Simulation summary

| compound | symmetry | case | functional | remark | result |
|---|---|---|---|---|---|
| wolframite indium niobate | - | (010)-oriented surface, 11.6-Å-thick slab | DFT-PBEsol | - | surface formation energy 0.79 J m-2 |
| monoclinic InGa3P2As2 | Cm | - | DFT-r2SCAN | - | theoretical band gap 1.15 eV |
| Cu4As | I4/m | (110) surface, 12.3 Å film | PBEsol+D3(BJ) | - | DOS near EF (about ±0.2 eV) 0.250 states/eV per atom |
| orthorhombic Y4C5 | Pbam | La on the Y site (5-fold site), on 1 of 16 sublattice sites | rev-vdW-DF2 | doubtful: it includes the strain energy of another functional's geometry | substitution energy 0.64 eV |
| cubic Sc4C3 | I-43d | Pb on the Sc site, on 1 of 16 sublattice sites | DFT-r2SCAN | - | theoretical widest DOS gap near the Fermi level EF 0.590 eV; theoretical occupied-unoccupied gap 0.128 eV |
| Li2TiO3 | C2/c | (010) surface, 4.3 Å film | DFT-r2SCAN | - | theoretical direct band gap 2.631 eV |
| tetragonal TiAgAl2 | I-4m2 | (100)-oriented surface, 5.8-Å-thick slab | WC | - | vacuum work function 4.09 eV |
| tetragonal CuAgHgSiS4 | I-4 | - | DFT (LDA) | - | formation energy from the elements -0.47 eV atom⁻¹ |
| L10 CoNi | - | (110)-oriented surface, 5.1-Å-thick slab | DFT-PBEsol | - | vacuum work function 4.90 eV |
| monoclinic MgLu2TiO6 | P2_1/c | Sc on the Ti site, on 1 of 4 sublattice sites | DFT-r2SCAN | - | net spin magnetic moment per cell 0.992 μ_B; maximum atom-resolved spin moment 0.101 μ_B |
| cubic Ti6PtSn | Pm-3 | neutral Sn vacancy, 32-atom simulation cell | DFT-r2SCAN | - | mean radial displacement of the defect's first coordination shell (positive outward) -0.018 Å; largest host-atom relaxation distance 0.019 Å |
| orthorhombic Sn2Cd2PbSeTe4 | Cmmm | - | PET-OMAD-S (machine-learned potential) | - | formation energy from the elements -0.31 eV atom⁻¹ |